{"compound": "Zr3Al3C5", "space_group": "P63/mmc", "system": "r2SCAN-relaxed structure", "method": "HSE06 + Boltzmann transport with a constant mean free path", "remark": "the same calculation in r2SCAN missed its lab check; so anisotropic that a polycrystal's value can lie far from the mean; numerically unsure, as it hardly conducts in one direction", "ordinary R_H at 295 K (H ∥ a, low-field limit, negative if electron-like) [×10⁻¹⁰ m³/C]": -4.60, "initial slope dρ_H/dB of the ordinary Hall resistivity at 295 K for B ∥ c (negative if electron-like) [×10⁻¹⁰ m³/C]": -6.43, "direction-averaged ordinary low-field Hall coefficient R_H at 295 K (negative for electrons) [×10⁻¹⁰ m³/C]": -5.21}
{"compound": "CrB-type TaB", "system": "relaxed using the r2SCAN functional, c the shortest axis and b the longest", "method": "r²SCAN + Boltzmann transport with a constant relaxation time", "remark": "this method missed its lab check on Hall coefficients for a constant mean free path", "ordinary R_H at 295 K (H ∥ a, low-field limit, negative if electron-like) [×10⁻¹⁰ m³/C]": -5.30, "weak-field ordinary Hall coefficient at 295 K with the magnetic field along the b axis [×10⁻¹⁰ m³/C]": -4.72, "initial slope dρ_H/dB of the ordinary Hall resistivity at 295 K for B ∥ c (negative if electron-like) [×10⁻¹⁰ m³/C]": -9.60, "direction-averaged ordinary low-field Hall coefficient R_H at 295 K (negative for electrons) [×10⁻¹⁰ m³/C]": -6.54}
{"compound": "Ta2V3Si", "space_group": "P63/mmc", "system": "r2SCAN-relaxed structure", "method": "HSE06 + Boltzmann transport with a constant mean free path", "remark": "the same calculation in r2SCAN missed its lab check", "ordinary R_H at 295 K (H ∥ a, low-field limit, negative if electron-like) [×10⁻¹⁰ m³/C]": 4.39, "initial slope dρ_H/dB of the ordinary Hall resistivity at 295 K for B ∥ c (negative if electron-like) [×10⁻¹⁰ m³/C]": -4.78, "direction-averaged ordinary low-field Hall coefficient R_H at 295 K (negative for electrons) [×10⁻¹⁰ m³/C]": 1.33}
{"compound": "Li13Sn5", "space_group": "P-3m1", "system": "r2SCAN structure", "method": "LAK + Boltzmann transport with a constant relaxation time", "remark": "the same calculation in r2SCAN missed its lab check on Hall coefficients for a constant mean free path; so anisotropic that a polycrystal's value can lie far from the mean", "ordinary R_H at 295 K (H ∥ a, low-field limit, negative if electron-like) [×10⁻¹⁰ m³/C]": 3.85, "initial slope dρ_H/dB of the ordinary Hall resistivity at 295 K for B ∥ c (negative if electron-like) [×10⁻¹⁰ m³/C]": 2.47, "direction-averaged ordinary low-field Hall coefficient R_H at 295 K (negative for electrons) [×10⁻¹⁰ m³/C]": 3.40}
{"compound": "Re3As7", "space_group": "Im-3m", "system": "r2SCAN-relaxed structure", "method": "r²SCAN + SOC + Boltzmann transport with a constant relaxation time", "remark": "the same calculation in r2SCAN missed its lab check on Hall coefficients for a constant mean free path; the mean Hall coefficient's sign depends on the scattering that is assumed", "initial slope dρ_H/dB of the ordinary Hall resistivity at 295 K (negative if electron-like) [×10⁻¹⁰ m³/C]": -28.5}
{"compound": "Rh2Sb", "space_group": "Pnma", "system": "r²SCAN meta-GGA geometry, axes labelled c, a, b from longest to shortest", "method": "PBEsol + Boltzmann transport with a constant relaxation time", "remark": "the same calculation in r2SCAN missed its lab check on Hall coefficients for a constant mean free path", "ordinary R_H at 295 K (H ∥ a, low-field limit, negative if electron-like) [×10⁻¹⁰ m³/C]": -0.396, "weak-field ordinary Hall coefficient at 295 K with the magnetic field along the b axis [×10⁻¹⁰ m³/C]": 7.91, "initial slope dρ_H/dB of the ordinary Hall resistivity at 295 K for B ∥ c (negative if electron-like) [×10⁻¹⁰ m³/C]": 4.42, "direction-averaged ordinary low-field Hall coefficient R_H at 295 K (negative for electrons) [×10⁻¹⁰ m³/C]": 3.98}
{"compound": "CsCl-type LuPd", "space_group": "Pm-3m", "system": "r2SCAN-relaxed structure", "method": "LAK + Boltzmann transport with a constant mean free path", "remark": "the same calculation in r2SCAN missed its lab check", "initial slope dρ_H/dB of the ordinary Hall resistivity at 295 K (negative if electron-like) [×10⁻¹⁰ m³/C]": -0.679}
{"compound": "AlB2-type CaGa2", "system": "r2SCAN-relaxed structure", "method": "r²SCAN + SOC + Boltzmann transport with a constant relaxation time", "remark": "the same calculation in r2SCAN missed its lab check on Hall coefficients for a constant mean free path; the lattice has imaginary phonons at 295 K in one or more functionals; a component's sign depends on the scattering that is assumed", "ordinary R_H at 295 K (H ∥ a, low-field limit, negative if electron-like) [×10⁻¹⁰ m³/C]": -1.42, "initial slope dρ_H/dB of the ordinary Hall resistivity at 295 K for B ∥ c (negative if electron-like) [×10⁻¹⁰ m³/C]": 13.2, "direction-averaged ordinary low-field Hall coefficient R_H at 295 K (negative for electrons) [×10⁻¹⁰ m³/C]": 3.44}
{"compound": "BaPd2As2", "space_group": "I4/mmm", "system": "r2SCAN-relaxed structure", "method": "r²SCAN + SOC + Boltzmann transport with a constant mean free path", "remark": "the same calculation in r2SCAN missed its lab check; a component's sign depends on the scattering that is assumed; so anisotropic that a polycrystal's value can lie far from the mean", "ordinary R_H at 295 K (H ∥ a, low-field limit, negative if electron-like) [×10⁻¹⁰ m³/C]": 0.057, "initial slope dρ_H/dB of the ordinary Hall resistivity at 295 K for B ∥ c (negative if electron-like) [×10⁻¹⁰ m³/C]": 3.37, "direction-averaged ordinary low-field Hall coefficient R_H at 295 K (negative for electrons) [×10⁻¹⁰ m³/C]": 1.16}
{"compound": "V2B3", "space_group": "Cmcm", "system": "r2SCAN structure, axes c < a < b", "method": "HSE06 + Boltzmann transport with a constant mean free path", "remark": "the same calculation in r2SCAN missed its lab check; the mean Hall coefficient's sign depends on the scattering that is assumed", "ordinary R_H at 295 K (H ∥ a, low-field limit, negative if electron-like) [×10⁻¹⁰ m³/C]": 0.405, "weak-field ordinary Hall coefficient at 295 K with the magnetic field along the b axis [×10⁻¹⁰ m³/C]": 0.789, "initial slope dρ_H/dB of the ordinary Hall resistivity at 295 K for B ∥ c (negative if electron-like) [×10⁻¹⁰ m³/C]": 1.85, "direction-averaged ordinary low-field Hall coefficient R_H at 295 K (negative for electrons) [×10⁻¹⁰ m³/C]": 1.01}
{"compound": "LiRuGa2", "space_group": "Fm-3m", "system": "r2SCAN structure", "method": "HSE06 + Boltzmann transport with a constant relaxation time", "remark": "the same calculation in r2SCAN missed its lab check on Hall coefficients for a constant mean free path; the mean Hall coefficient's sign depends on the scattering that is assumed", "initial slope dρ_H/dB of the ordinary Hall resistivity at 295 K (negative if electron-like) [×10⁻¹⁰ m³/C]": 0.453}
{"compound": "A15 Nb3Ga", "system": "r2SCAN-relaxed structure", "method": "LAK + Boltzmann transport with a constant mean free path", "remark": "the same calculation in r2SCAN missed its lab check; the lattice has imaginary phonons at 295 K in one or more functionals; the mean Hall coefficient's sign depends on the scattering that is assumed", "initial slope dρ_H/dB of the ordinary Hall resistivity at 295 K (negative if electron-like) [×10⁻¹⁰ m³/C]": -0.832}